Simulation summary

crystal & space group & system & functional & remark & result \\
\hline
HfZr3N4 & P4/mmm & (110) surface, 6.8 Å film & DFT-PBEsol & - & surface energy 1.61 J/m² \\
Al2NiRh & P4/mmm & Fe_Al (site 1 of 2), sublattice concentration 1/12 & PBEsol+DMFT & - & largest lasting moment of a d shell in the paramagnet 2.608 μB; largest instantaneous moment of a d shell 2.783 μB \\
Al5CuPtCo(110) slab & P4mm & 10.0 Å thick layer & DFT-HSE06 & doubtful: it includes the strain energy of another functional's geometry & surface energy 1.33 J/m² \\
ordered HfS1.25Se0.25Te0.5 & Pm & two-dimensional structure, layer number N = 1 & r2SCAN+D3(BJ) & - & cleavage energy 0.29 J/m² \\
ordered Ba0.5Sr2.5SnTe4 & Amm2 & - & DFT-r2SCAN & - & theoretical band gap 1.14 eV \\
Mg2CuAs2O8 & P-1 & - & SOGGA & doubtful & theoretical widest gap near the Fermi level 1.567 eV \\
Hf3S2SeTe3 & P31m & - & optB88-vdW & - & volume 27.3 Å³ per atom \\
Ba3Ca3AsP5 & R3 & - & DFT-HSE06 & - & formation energy -1.18 eV per atom \\
Ir2Rh & I4/mmm & (101) surface, 10.5 Å film & DFT-PBEsol & - & density of states within about 0.2 eV of the Fermi level 1.208 states/eV per atom \\
tetragonal Pt2Si & - & Ag_Si, sublattice concentration 1/8 & mBEEF & doubtful: it includes the strain energy of another functional's geometry & substitution energy 3.46 eV \\
MgPd4In3 & I4/mmm & neutral Pd-on-In antisite (8-fold site), 32-atom cell, from the pure elements & optB86b-vdW & doubtful: it includes the strain energy of another functional's geometry & formation energy 0.63 eV \\
Pd2GeO6 & C2/m & - & r2SCAN+D3(BJ)-ATM & - & volume 11.4 Å³ per atom \\
WMo4Al2 & R3m & - & DFT-HSE06 & - & formation energy -0.05 eV per atom \\
Ac2SrS2H4(100) slab & I4/mmm & 8.3 Å thick layer & HSEsol & - & ionization potential 4.56 eV \\
Ag2Sr2Ge & - & (010)-oriented slab, thickness ≈ 12 Å, indices referred to the ordered cell, Zn substituted for the outermost Ag & DFT-HSE06 & - & density of states within about 0.2 eV of the Fermi level 0.334 states/eV per atom \\
Au2La & - & (110)-oriented slab, roughly 8 Å in thickness, outermost Au sites occupied by Ag & DFT-PBEsol & - & mean distance to the nearest neighbour 2.861 Å; height between the outermost atoms 7.012 Å; distance from a replaced site to the nearest atom of the rest of the film 2.768 Å \\